Computed values

According to PBE, K2MnPI in No. 46 (ε_biax = +3% in the (100) plane) (remark: not the ground state; doubtful: the gap is so narrow that the bands may be inverted) has a hole mass (harmonic mean over directions) of 2.351 m_e.